Calculated properties

We ran MACE-MPA-0 (machine-learned potential) on SrSbO₃ [C2/m, monoclinic] and found that its bulk modulus B0 is 114 GPa. When In2O [Fd-3m] is calculated with HSE, the theoretical smallest direct gap is 1.017 eV.